{"compound": "MoAs", "space_group": "P3m1", "system": "neutral As interstitial, 36-atom cell", "method": "optPBE-vdW", "electronic density of states near the Fermi level (within about 0.4 eV) [states/eV per atom]": 0.525}
{"compound": "Ba2CuGa3Ge4", "space_group": "No. 21", "method": "PBEsol", "electronic density of states near the Fermi level (within about 0.4 eV) [states/eV per atom]": 0.310}
{"compound": "TaNbCo3Cu", "space_group": "No. 38", "system": "point defect W_Ta, 1 in 6", "method": "r²SCAN", "electronic density of states near the Fermi level (within about 0.4 eV) [states/eV per atom]": 1.231}
{"compound": "L12 Pt3In", "space_group": "No. 221", "system": "point defect Fe_In, 1 in 8", "method": "r²SCAN", "electronic density of states near the Fermi level (within about 0.4 eV) [states/eV per atom]": 0.653, "spin polarization around the Fermi energy [%]": 0.93, "maximum site-projected spin moment [μB]": 3.664}
{"compound": "YAu4Sn", "space_group": "P4/mmm", "method": "r²SCAN", "electronic density of states near the Fermi level (within about 0.4 eV) [states/eV per atom]": 0.335}
{"compound": "Ta7Mo", "space_group": "No. 229", "system": "point defect V_Ta× (next to 2 Mo and 6 Ta), 32-atom cell", "method": "PBEsol", "electronic density of states near the Fermi level (within about 0.4 eV) [states/eV per atom]": 1.083}
{"compound": "Ba2AgIn7", "space_group": "P-4m2", "system": "neutral In vacancy (site 3 of 5), 30-atom cell", "method": "r²SCAN+SOC", "electronic density of states near the Fermi level (within about 0.4 eV) [states/eV per atom]": 0.376}
{"compound": "Ti5V3C2N2", "space_group": "No. 8", "system": "point defect Si_C (next to 3 Ti and 3 V), 1 in 4", "method": "optB88-vdW", "electronic density of states near the Fermi level (within about 0.4 eV) [states/eV per atom]": 0.684}
{"compound": "RhAgP2O8", "space_group": "P-1", "system": "neutral P interstitial, 36-atom cell", "method": "HSE06", "electronic density of states near the Fermi level (within about 0.4 eV) [states/eV per atom]": 0.086, "spin polarization around the Fermi energy [%]": -76.95, "total magnetic moment per cell [μB]": 1, "maximum site-projected spin moment [μB]": 0.545}
{"compound": "Ru2IrCo", "space_group": "No. 187", "system": "point defect Pt_Co, 25% Pt", "method": "mTASK", "electronic density of states near the Fermi level (within about 0.4 eV) [states/eV per atom]": 0.942, "spin polarization around the Fermi energy [%]": 1.69, "maximum site-projected spin moment [μB]": 2.021}
{"compound": "Sr2AgZn", "space_group": "No. 123", "system": "point defect Ag_i×, 32-atom cell", "method": "N12", "electronic density of states near the Fermi level (within about 0.4 eV) [states/eV per atom]": 0.694}
{"compound": "Ruddlesden-Popper Sr3Fe2O6", "space_group": "I4/mmm", "system": "Cd substituting for Fe, 1 in 8", "method": "PBEsol", "remark": "not the ground state", "electronic density of states near the Fermi level (within about 0.4 eV) [states/eV per atom]": 0.370, "total magnetic moment per cell [μB]": 29.29, "maximum site-projected spin moment [μB]": 3.310}
{"compound": "YMn2Al2C", "space_group": "No. 123", "system": "point defect V_Al×, 24-atom cell", "method": "r²SCAN", "electronic density of states near the Fermi level (within about 0.4 eV) [states/eV per atom]": 0.509, "spin polarization around the Fermi energy [%]": -16.30, "total magnetic moment per cell [μB]": 12.46, "maximum site-projected spin moment [μB]": 1.993}
{"compound": "Zr5TiZn6", "space_group": "No. 65", "system": "point defect V_Zn× (next to 1 Ti, 6 Zn and 7 Zr), 36-atom cell", "method": "BEEF-vdW", "electronic density of states near the Fermi level (within about 0.4 eV) [states/eV per atom]": 0.694}
{"compound": "TaNb3N5", "space_group": "No. 8", "method": "MS1", "electronic density of states near the Fermi level (within about 0.4 eV) [states/eV per atom]": 0.210}
{"compound": "V2Te", "space_group": "No. 129", "method": "r²SCAN", "electronic density of states near the Fermi level (within about 0.4 eV) [states/eV per atom]": 0.765}
{"compound": "SrAgCuSi2", "space_group": "No. 119", "system": "point defect Zn_Ag, 1 in 5", "method": "LDA", "electronic density of states near the Fermi level (within about 0.4 eV) [states/eV per atom]": 0.307}
{"compound": "Sc4AsS3", "space_group": "No. 65", "method": "rMS-RPBEl", "electronic density of states near the Fermi level (within about 0.4 eV) [states/eV per atom]": 0.464}
{"compound": "V2Nb3Ta2C7", "space_group": "No. 160", "system": "point defect N_C (site 5 of 7), 4.76% N", "method": "r²SCAN", "electronic density of states near the Fermi level (within about 0.4 eV) [states/eV per atom]": 0.418}
{"compound": "AgNi5Te8", "space_group": "No. 119", "system": "point defect V_Ni× (6-fold site), 28-atom cell", "method": "SCAN+rVV10", "electronic density of states near the Fermi level (within about 0.4 eV) [states/eV per atom]": 0.621}
{"compound": "MgRh2Si", "space_group": "Fm-3m", "system": "neutral Rh vacancy, 32-atom cell", "method": "AM05", "electronic density of states near the Fermi level (within about 0.4 eV) [states/eV per atom]": 0.320}
{"compound": "Ru4Cu3O12", "space_group": "Im-3", "system": "S substituting for O, 1 in 24", "method": "HISS+SOC", "electronic density of states near the Fermi level (within about 0.4 eV) [states/eV per atom]": 0.054}
{"compound": "MgZr2Rh", "space_group": "No. 99", "system": "point defect V_Rh×, 32-atom cell", "method": "EV93", "electronic density of states near the Fermi level (within about 0.4 eV) [states/eV per atom]": 0.640}
{"compound": "Sc7In", "space_group": "No. 225", "system": "point defect In_Sc× (next to 2 In and 10 Sc), 32-atom cell", "method": "optB88-vdW", "electronic density of states near the Fermi level (within about 0.4 eV) [states/eV per atom]": 1.595}
{"compound": "V2W3C2N3", "space_group": "No. 156", "system": "point defect B_N (next to 6 W), 1 in 12", "method": "BEEF-vdW", "electronic density of states near the Fermi level (within about 0.4 eV) [states/eV per atom]": 0.220}
{"compound": "Mg2Zr4In9Pb", "space_group": "No. 8", "system": "close pair", "method": "r²SCAN", "electronic density of states near the Fermi level (within about 0.4 eV) [states/eV per atom]": 0.456, "defect pairing energy (negative when pairing is favourable) [eV]": -0.049}
{"compound": "BaPd6Sb4", "space_group": "P-6m2", "system": "Cd substituting for Sb (9-fold site), 1 in 12", "method": "r²SCAN+SOC", "electronic density of states near the Fermi level (within about 0.4 eV) [states/eV per atom]": 0.462}
{"compound": "SrRh2B2N", "space_group": "No. 139", "system": "point defect Ca_Sr, 1 in 5", "method": "LDA", "electronic density of states near the Fermi level (within about 0.4 eV) [states/eV per atom]": 0.302}
{"compound": "HfZrSe3Te", "space_group": "P-3m1", "system": "neutral Zr vacancy, 36-atom cell", "method": "r²SCAN+D3(BJ)", "electronic density of states near the Fermi level (within about 0.4 eV) [states/eV per atom]": 0.123}
{"compound": "Sc8PdCu2", "space_group": "No. 12", "system": "point defect Ag_Cu, 25% Ag", "method": "LDA", "electronic density of states near the Fermi level (within about 0.4 eV) [states/eV per atom]": 1.091}
{"compound": "NbNiAl2", "space_group": "No. 119", "method": "r²SCAN", "electronic density of states near the Fermi level (within about 0.4 eV) [states/eV per atom]": 0.790}
{"compound": "PdCu4", "space_group": "No. 12", "method": "HSE06", "electronic density of states near the Fermi level (within about 0.4 eV) [states/eV per atom]": 0.239}